DFT results

Crystal	Space group	System	Functional	Remark	Result	experiment
Y<sub>3</sub>GaO	Pm-3m, no. 221	-	DFT-LDA	-	DOS within ~0.2 eV of E<sub>F</sub> 0.517 states/eV per atom; Voigt–Reuss–Hill shear modulus 57.13 GPa; Young's modulus E in the Hill approximation 143.8 GPa; stiffness matrix element C11 191.3 GPa; stiffness matrix element C12 53.61 GPa; stiffness matrix element C44 50.42 GPa	-
Ge<sub>6</sub>TeSe<sub>3</sub>S<sub>2</sub>	P1, no. 1	-2% (001) biaxial strain	GGA-PBEsol	-	volume 21.3 A^3/atom	-
CaNbO<sub>3</sub>	Pm-3m, no. 221	in the CaVO<sub>3</sub> lattice	r2SCAN+rVV10	-	DOS within ~0.2 eV of E<sub>F</sub> 0.188 states/eV per atom	-
Ga<sub>2</sub>S<sub>2</sub>Te	I4<sub>1</sub>md, no. 109	-	GGA-PBEsol	doubtful	orientationally averaged effective hole mass (harmonic average) 0.491 m0	-
indium(II) selenide (InSe)	-	freestanding sheet, -0.8% uniaxial strain along the shortest lattice vector	PBEsol+D3(BJ)	-	electron affinity χ 4.15 eV	-
Ta<sub>3</sub>Cr<sub>3</sub>Ge<sub>2</sub>	R32, no. 155	-	PET-OMat-S (machine-learned potential)	-	B<sub>0</sub> 178 GPa	-
Zr<sub>2</sub>TiSe<sub>3</sub>Te<sub>3</sub>	P3m1, no. 156	3 GPa	PBEsol+DMFT	-	largest long-lived d-shell local moment in the paramagnetic state 0.061 μ_B; maximum instantaneous local moment of a d shell 1.539 μ_B; quasiparticle mass enhancement 1.058	-
LuZn<sub>4</sub>	I4/mmm, no. 139	-	r2SCAN+rVV10	-	DOS within ~0.2 eV of E<sub>F</sub> 0.224 states/eV per atom	-
ordered Hg<sub>0.2</sub>Cd<sub>0.8</sub>S	I-4, no. 82	-	HSE	-	calculated band gap 1.75 eV	-
ReS3Se3W2	No. 8	-	rVV10	-	formation energy -0.51 eV atom⁻¹	-
V<sub>2</sub>CrRu<sub>9</sub>	P4/mmm, no. 123	-	HSE	-	volume 13.1 A^3/atom	-
Ti<sub>2</sub>Ag<sub>5</sub>	I4/mmm, no. 139	-	r²SCAN	-	volume 17.2 A^3/atom	-
C<sub>10</sub>H<sub>8</sub>Cl<sub>2</sub>CuI<sub>2</sub>N<sub>2</sub>	P-1, no. 2	-	r2SCAN+D3(BJ)-ATM	-	magnetic moment per atom 0.04 Bohr magnetons per atom	-
orthorhombic tridymite (silicon(IV) oxide)	C222<sub>1</sub>, no. 20	+1% strain applied along the [100] axis	MS-B86bl	-	conduction-band effective mass 0.57 m0	SiO2 (amorphous): electron mass = 0.5 m_e (film, tunnelling effective mass, thermally grown thin oxide, Fowler-Nordheim tunnelling)
Cs2I6U	No. 225	-	r²SCAN	-	magnetic moment per atom 0.22 Bohr magnetons per atom	-
Ir<sub>7</sub>Ni	Fm-3m, no. 225	under uniaxial strain of +3% in the [110] direction, other dimensions fixed	GGA-PBEsol	-	DOS within ~0.2 eV of E<sub>F</sub> 1.148 states/eV per atom; degree of spin polarisation around E<sub>F</sub> 0.82 %; maximum local spin moment 0.891 μ_B; strain energy 23.45 meV/atom; σ<sub>uniaxial</sub> (tensile > 0) 17.42 GPa	-
CdAl4Sb4Se	R3m	-2.4% uniaxial strain along [11-20]	HSE	-	average Poisson strain 0.606 %	-
TlCaSbCl<sub>6</sub>	P312, no. 149	in the CsCaSbCl<sub>6</sub> lattice	GGA-PBEsol	-	calculated direct band gap 3.256 eV	-
Ru2Si	Fm-3m	-	GGA-PBEsol	-	DOS within ~0.2 eV of E<sub>F</sub> 1.107 states/eV per atom; ⟨v<sub>F</sub>⟩ 5.032 10⁵ m/s	-
MoNi<sub>5</sub>	P-62m, no. 189	20 GPa	OFR2	-	DOS within ~0.2 eV of E<sub>F</sub> 1.056 states/eV per atom	-
C<sub>6</sub>H<sub>12</sub>N<sub>2</sub>O<sub>8</sub>	P-1, no. 2	-	DD-r2SCANH	-	calculated direct band gap 8.052 eV	-
Cd<sub>3</sub>Be<sub>3</sub>Se<sub>2</sub>Te<sub>4</sub>	Cm, no. 8	-	r²SCAN	-	volume 26.5 A^3/atom	-
Sb<sub>4</sub>MnSe<sub>8</sub>	R-3m, no. 166	-	rev-vdW-DF2	-	magnetic moment per atom 0.29 Bohr magnetons per atom	-
La<sub>4</sub>InGaN<sub>2</sub>	P-6m2, no. 187	-	GGA-PBEsol	without LO-TO splitting	highest phonon wavenumber at q = 0 (without LO–TO splitting) 301 cm-1	-
B<sub>5</sub>P<sub>2</sub>AsSb<sub>2</sub>	P1, no. 1	ordered P1 structure with 56% unlike-atom pairs	LAK	-	orientationally averaged effective hole mass (harmonic average) 0.266 m0	-
NaAc<sub>2</sub>RuSe<sub>6</sub>	Fm-3m, no. 225	-	PBEsol+SOC	not the ground state; doubtful	DOS within ~0.2 eV of E<sub>F</sub> 0.963 states/eV per atom	-
HfTi<sub>3</sub>C<sub>3</sub>Si	R3m, no. 160	-0.5% strain applied along the [0001] axis	GGA-PBEsol	-	DOS within ~0.2 eV of E<sub>F</sub> 0.274 states/eV per atom; strain energy 0.281 meV/atom; σ<sub>uniaxial</sub> (tensile > 0) -1.570 GPa	-
CaPt<sub>2</sub>ZnSn	P4/nmm, no. 129	-	PET-OMat-S (machine-learned potential)	-	formation energy -0.70 eV atom⁻¹	-
CrMn3	Pm-3m	-	r²SCAN	-	stiffness matrix element C44 163.2 GPa; Poisson's ratio (Voigt–Reuss–Hill average) 0.348; longitudinal acoustic velocity (polycrystalline average) 7.172 km s⁻¹; transverse acoustic velocity v<sub>T</sub> in polycrystalline form 3.465 km s⁻¹; θ<sub>D</sub> from the mean sound velocity 526.1 K	-
NbSi	Cmmm, no. 65	-	MACE-MPA-0 (machine-learned potential)	-	formation energy -0.32 eV atom⁻¹	-
C<sub>4</sub>H<sub>8</sub>N<sub>10</sub>O<sub>8</sub>	P-1, no. 2	-	r2SCAN+rVV10	-	calculated band gap 2.83 eV	-
TiVRh	P2/c, no. 13	-1.5% (001) biaxial strain	GGA-PBEsol	-	volume 13.8 A^3/atom	-